Computed values

[r2SCAN+rVV10] lutetium(III) selenide (Lu2Se3) (Fddd), evaluated at temperature T = 300 K: frequency at which the normalised accumulated lattice thermal conductivity reaches 50% = 34 1/cm, frequency at which the normalised accumulated lattice thermal conductivity reaches 90% = 74 1/cm
[HSE06+SOC] defect chalcopyrite zinc gallium selenide (I-4), hole transport: S (600 K, doping 1e+18 cm⁻³) = 632 uV/K, S (600 K, doping 1e+19 cm⁻³) = 435 uV/K, S (600 K, doping 1e+20 cm⁻³) = 246 uV/K, S (600 K, doping 1e+21 cm⁻³) = 102 uV/K